Simulation summary

[HSE06 on r2SCAN geometries] amorphous InGaZnO₄ cooled from the melt at 270 K/ps, Zn atom (bonded to 5 O; to 4 O without the defect; 3.99 Å from the defect) at interstitial H (charge -1; as H on metal; nearest metals Zn at 1.6 Å, In at 1.8 Å, Zn at 3.0 Å, Ga at 3.2 Å and In at 3.3 Å) (remark: such values missed their lab check; a learned potential made the glass; usually not the lowest form at this charge; includes a lasting rearrangement of the glass): electric quadrupole interaction constant C_Q(⁶⁷Zn) = 19.5 MHz
[r²SCAN] diamond cubic silicon, Na in an interstitial position paired with a substitutional Ga impurity, energetically preferred configuration in each charge state: lowest eigenvalue of the elastic dipole tensor in charge state 0 (positive for lattice expansion) = 10.1 eV, median of the three elastic dipole tensor eigenvalues for the defect with charge 0 (positive when the crystal tends to expand) = 10.1 eV, largest principal value of the elastic dipole tensor in charge state 0 (positive for lattice expansion) = 10.4 eV
[CCSD(T)//ωB97X-D3(BJ)] dissociative electron ionization of gaseous Li(allyl) to Li⁺, an allyl radical and 2 electrons (remark: not checked against measurements): thermochemical threshold Eth(0 K) = 7.53 eV
[PBEsol] m-phase ZrO₂ (P21/c) containing lanthanum at 12.5% and tantalum at 12.5% of all cations, no applied stress, one SQS realization with cell contents Zr₂₄La₄Ta₄O₆₄ (remark: not checked against measurements): shortest axis of the pseudocubic unit cell = 5.174 angstrom, second-longest pseudocubic lattice parameter = 5.278 angstrom, long-axis lattice parameter of the pseudocubic cell = 5.315 angstrom
[harmonic transition-state theory on rev-vdW-DF2] bond cleavage in adsorbed MoF₄ yielding MoF₃* + F* on the Mo/Si termination of tetragonal MoSi₂(110) (remark: this method missed its lab check on barriers): log10(kf/s⁻¹) at 200 °C = 3.8, log10(kf/s⁻¹) at 300 °C = 5.4, log10(kf/s⁻¹) at 400 °C = 6.5, log10 of the backward rate constant in site⁻¹ s⁻¹ at 300 °C and unit coverages = 5.9
[PBE0-D3(BJ)/SMD//B3LYP-D4 with no outer waters and a literature proton hydration energy] dissociation of protonated C₂H₅NO₂ in water (C₂H₆NO₂⁺ ⇌ C₂H₅NO₂ + H⁺), ligand, in any protonation state: acetohydroxamate (remark: the same calculation in ωB97M-V/SMD missed its lab check; the method's mean absolute error on like measurements is 3.8 log units): acidity constant pK_a at 25 °C = -4.2
[r²SCAN] amorphous ternary oxide containing indium and gallium in a mole ratio of 2 to 1, O atom (bonded to 3 In; 3.78 Å from the defect) at an O vacancy holding one H (charge +1; as H on metal; the missing O was bonded to 3 In and 1 Ga; nearest metals In at 2.1 Å, Ga at 2.1 Å, In at 2.4 Å, In at 2.6 Å and In at 3.3 Å) (remark: not checked against measurements; a learned potential made the glass; without the cell's charged background, about 0.2 eV higher per unit of positive charge; with the core hole its sign may differ): O 1s binding energy shift in the initial-state approximation, relative to the O mean in the pristine film = -0.35 eV, initial-state O 1s core-level binding energy shift relative to the same atom in the defect-free structure = 0.03 eV
[HISS] Hf_Zn + H near the interface of amorphous HfO₂ on amorphous InGaZn₄O₇, a-InGaZn₄O₇ side of interface 1, d = 2.1 Å (remark: one site in one model; not checked against measurements): dissociation energy for release of a free H atom, EF = E_VBM of a-InGaZn₄O₇ = 6.06 eV, binding energy with respect to atomic H (positive = exothermic binding) at EF = EV + Eg/2 of amorphous InGaZn₄O₇ = 4.36 eV, E_bind of H (isolated-atom reference, positive = stable against loss of the atom), EF at the amorphous InGaZn₄O₇ CBM = 2.66 eV
[scalar-relativistic MP2] isolated neutral Cr–Ru diatomic system, lowest state found, head-on (180° c.m. scattering), c.m. energies (remark: not checked against measurements; less sure, as one determinant describes the pair poorly; far from CCSD(T), as second order isn't enough): distance of closest approach r0 at E = 1 eV = 1.451 angstrom, distance of closest approach r0 at E = 3 eV = 1.418 angstrom, distance of closest approach r0 at E = 10 eV = 1.326 angstrom
[optB88-vdW//rev-vdW-DF2] reaction CHC* + O* → C2* + OH* on the Mo(110) surface (remark: not checked against measurements): ΔE of reaction with adsorbates at infinite separation = 0.97 eV
[r2SCAN+rVV10] F-covered Re(0001) (3.8 F atoms per nm² on the terrace), etch step *ReO3 + *F → ReO3F(g) (the Re is an adatom, and takes F from the terrace), 1.05 nm² supercell (remark: the saddle covers only part of the step): zero-point energy correction to the barrier height = -0.02 eV
[HSE06] P42/nmc Hf₀.₅Zr₀.₅O₂ containing 3.12 cation% Ca, compensating O vacancies on 1.56% and further uncompensated O vacancies on 3.12% of the O sites, no applied stress, one SQS realization with cell contents Zr₁₆Hf₁₅CaO₆₁ (remark: the same calculation in r2SCAN+rVV10 missed its lab check; the tetragonal cell is distorted, and is tetragonal only on average; functionals disagree widely): tr(ε^S)/3 (static, relative) = 33.5, smallest eigenvalue of the static εr tensor at zero strain change = 21.4, intermediate principal static dielectric constant (strain-clamped) = 37.8, maximum principal static dielectric constant, strain-clamped = 41.3
[r2SCAN+rVV10] shorted FeCAP made of (111)-oriented Pca21 Hf₀.₅Zr₀.₅O₂ and Ti(0001) electrodes, 6 cation planes thick, ordered alloy, hcp Ti strained to fit the film, abrupt single-domain model, polarization counted from cubic fluorite, at the interface that the polarization points away from (remark: not checked against measurements; the electrode is strained by up to 7.9%; an electrode reconstructed): number of contacts per unit area between film Hf and electrode Ti atoms = 17.7 per nm², length of the shortest contact between hafnium in the film and titanium in the electrode = 3.03 angstrom, average contact length d_avg from hafnium in the film to titanium in the electrode = 3.54 angstrom
[CCSD(T)//ωB97X-D3(BJ)] gas-phase electron-impact dissociative ionization e + Pb(OH)₃ → Pb(OH)₂⁺ + OH + 2e (remark: not checked against measurements): thermochemical threshold Eth(0 K) = 10.48 eV
[r²SCAN] monoclinic (P21/c) HfO2 with Zr on 25% of the cation sites, stress-free, one quasi-random Hf24Zr8O64 cell (remark: not checked against measurements): ε∞ (mean) = 4.63
[ωB97M-V//ωB97X-D3(BJ)] anion dissociation (RuF₅⁻ → RuF₄⁻ + F, gas phase) (remark: not checked against measurements; a ground state's spin is unsure): fragmentation energy at 0 K = 2.71 eV
[r2SCAN with HSE06 band edges] monoclinic HfO2 (space group P21/c), Cu on Hf's site (remark: this method missed its lab check on levels): ZPL (e⁻ capture at q = -1) = 3.78 eV, structural relaxation energy after a defect of charge -1 captures an electron = 0.98 eV, average phonon energy for electron capture in charge state -1 = 51 meV, classical ΔEb for nonradiative electron capture at charge -1 = 1.99 eV, FWHM at 300 K of the luminescence from electron capture by a centre of charge -1 = 0.60 eV
[HISS] molecular O₂ at an interstitial site in a-In₂O₃, cavity-adjacent position occupied in the 0 charge state by spin-triplet O₂, both O atoms uncoordinated by metal, εF at the CBM, chemical potential taken from O₂ gas (remark: a learned potential made the glass; not checked against measurements, and a related check on crystals missed; without dispersion; one site in one model): defect formation energy E^f[X^q] for q = 0 = 1.25 eV, defect formation energy E^f[X^q] for q = -1 = -0.09 eV, defect formation energy E^f[X^q] for q = -2 = -0.84 eV
[PBEsol] anatase TiO₂ supercell of 8 formula units with 1 Be and 2 Sb substituting for Ti, most favorable arrangement found, P1 symmetry, no external stress, a ≤ b in the ideal anatase frame (remark: not checked against measurements; includes local shifts around the defects): mean polar off-centring of titanium along the a axis = 0.021 angstrom, mean Ti polar displacement ⟨ub⟩ = 0.002 angstrom, mean Ti polar displacement ⟨uc⟩ = 0.046 angstrom, ionic contribution to the polarization based on formal charges = 15.3 μC/cm2
[r2SCAN-D4//ωB97X-D3(BJ)] gas-phase electron-impact dissociative ionization e + MoCl₅(AsH₃) → MoCl₅⁺ + AsH₃ + 2e (remark: not checked against measurements): thermochemical threshold Eth(0 K) = 9.23 eV
[RPBE//r2SCAN+rVV10] initially unpassivated copper (100) surface with iodine adsorbed to an areal density of 3.9 atoms/nm², reaction I(g) → I(surface), 1.01 nm² supercell (remark: r2SCAN+rVV10 missed its lab check): coverage-averaged reaction energy, 0 → this coverage = -2.41 eV
[LDA] sphalerite-type ZnO with Mg occupying 8.33% of the cation sublattice, no applied stress, one SQS realization with cell contents Zn₄₄Mg₄O₄₈ (remark: not checked against measurements): lattice constant a = 4.492 angstrom
[RPBE] BeTa₂ (space group I4/mcm) (remark: not checked against measurements): squared Drude plasma frequency (ħω_p)² along a = 15.0 eV², c-axis Drude plasma energy squared = 22.3 eV²
[r2SCAN+rVV10] bare MgO(100), etch step HF(g) → F (on 1 Mg) + H (on 1 O) (HF splitting its H-F bond, starting over Mg and O), 1.41 nm² cell: HOMO level of the slab before the etch step (E_vac = 0) = -5.47 eV, lowest unoccupied level of the slab relative to the vacuum level before reaction = -1.40 eV, change Δp in the outward component of the cell's electric dipole moment from the starting surface to the final state with products adsorbed = -0.40 e Å
[r2SCAN+rVV10 on rev-vdW-DF2 geometries] bare Cu2O(111), ordered monolayer of the phosphonic acid C6H6F9O3P (R-PO(OH)2 → RPO3H* + H*, R = 1H,1H,2H,2H-perfluorohexyl, H* on a surface anion), 3.23 molecules per nm², 1 per cell (remark: this kind of calculation missed its lab check; such changes were mostly too negative; a non-stoichiometric surface may be more stable; includes a rearrangement of the surface): Φ_coated − Φ_uncoated (step in E_vac at zero band bending) = 0.62 eV
[PBEsol ΔSCF on r2SCAN+rVV10 geometries] clean C54-TiSi₂(001) slab, S atom (bonded to 2 H, and to Ti of the surface) of intact adsorbed H2S, θ = 0.64 nm⁻² (remark: its lab check passed, but had no case like this; the thin slab distorts; the surface is metastable, as it has a lower form; at best metastable, as a reacted form is lower): S 2p3/2 core-level binding energy relative to EF (calibrated against one experimental peak) = 164.23 eV
[transition-state theory on optB88-vdW//r2SCAN+rVV10] amorphous Si3N4 with 4.3 NH2 and 4.3 NH per nm², (1,3-cyclohexadiene)(p-cymene)ruthenium adsorbed on a full inhibitor layer of acetic acid (bound by AcOH + NH2* → C2H3O2* + NH3; 4.3 per nm²), 1.16 nm² cell (remark: not checked against measurements; one patch of a glass that a learned potential made; the slab has a lower form; with estimated vibrations): Arrhenius activation energy of molecular desorption at 250 °C = 1.12 eV, log10 of the rate coefficient for molecular desorption in s⁻¹ at 150 °C = 5.6, log10 of the rate coefficient for molecular desorption in s⁻¹ at 250 °C = 8.2, log10 of the rate coefficient for molecular desorption in s⁻¹ at 350 °C = 9.9
[PBEsol] Ti5Si3 (space group P63/mcm), randomly placed Si vacancies, 6.2 per 100 lattice sites, or 17% of the Si sites: closest Si···Si contact = 2.77 angstrom, minimum Si–Ti nearest-neighbor distance = 2.47 angstrom, closest Ti···Ti contact = 2.40 angstrom
[transition-state theory with Eckart tunneling on ωB97M-V//ωB97X-D3(BJ)] bimolecular gas-phase addition step HCl + OsO₄ → OsO₃(OH)Cl (remark: not checked against measurements; may be far slower at low pressure): log₁₀[k∞(100 °C)/(cm³ molec⁻¹ s⁻¹)] = -25.6, log₁₀[k∞(200 °C)/(cm³ molec⁻¹ s⁻¹)] = -22.9, log₁₀[k∞(300 °C)/(cm³ molec⁻¹ s⁻¹)] = -21.0, log₁₀[k∞(400 °C)/(cm³ molec⁻¹ s⁻¹)] = -19.7
[r2SCAN-D4/SMD//B3LYP-D4 with no outer waters] aqueous conversion of [Zr(HPO4)(OH)3(H2O)2]⁻ (distorted octahedral, singlet, ligand bound by 1 phosphoryl O, protonated at phosphoryl O) to [Zr(HPO4)(OH)3(H2O)]⁻ (octahedral, singlet, ligand bound by 2 phosphoryl O, protonated at phosphoryl O), balanced by liquid water; ligand, in any protonation state: phosphate (remark: not checked against measurements): ΔG°(25 °C) = 5.9 kJ/mol
[r2SCAN+rVV10] T-phase SnSe₂ homobilayer with parallel AA stacking, stacking written from the bottom layer up, anion sites capitalized (remark: not checked against measurements): valence band edge relative to the vacuum level above the top surface (at 0.29 of the distance from Γ to M) = -6.298 eV, projected weight of the highest-energy valence band state on layer 1 from the bottom = 50 %, projected weight of the highest-energy valence band state on layer 2 from the bottom = 50 %, CBM energy at the M point referenced to the top-surface vacuum level = -5.312 eV, contribution of layer 1 from the bottom to the conduction band minimum = 50 %, contribution of layer 2 from the bottom to the conduction band minimum = 50 %
[r²SCAN] ordered Hf₀.₅Zr₀.₅O₂ (space group Pc), substitutional Mg on the Hf site, polar orthorhombic phase, alternating Hf/Zr (001) layers, charge state -2 (remark: such values missed their lab check, which had only other elements; the frozen core may make Hf's shifts 10 to 20% too large): Hf 4f binding energy shift relative to defect-free bulk in the initial-state approximation (single atom 3.5 Å from the defect centre) = -0.34 eV, Hf 4f binding energy shift relative to defect-free bulk in the initial-state approximation (single atom 3.6 Å from the defect centre) = -0.43 eV